With PBEsol+SOC, we obtain for a SnRuVTi(110) slab in #216 (film 4.4 angstroms in thickness) an E_vac − E_F of 4.20 eV.
With GGA-PBEsol, we obtain for an AlFe3Y2(10-10) slab in #194 (film 13.4 angstroms in thickness) an E_vac − E_F of 3.00 eV.
Calculations on the (101) surface of CaPt2GaSn in P4/nmm (7.9 Å film) with HSE yield an E_vac − E_F of 3.37 eV.
With r²SCAN, we obtain for the (111) surface of PtCu3 in Pm-3m (6.4 Å film) (remark: doubtful) an E_vac − E_F of 5.04 eV.
With rev-vdW-DF2, we obtain for a WGeAs(010) slab in #12 (film 9.8 angstroms in thickness) an E_vac − E_F of 5.01 eV.
With HISS, we obtain for an AlZn7(100) slab in #139 (film 3.9 angstroms in thickness) an E_vac − E_F of 4.12 eV.
Calculations on an iridium monoboride(100) slab in #129 (film 4.3 angstroms in thickness) with r2SCAN+SOC yield an E_vac − E_F of 5.17 eV.
With GGA-PBEsol, we obtain for a GaZnTi(11-20) slab in #194 (film 6.3 angstroms in thickness) an E_vac − E_F of 4.67 eV.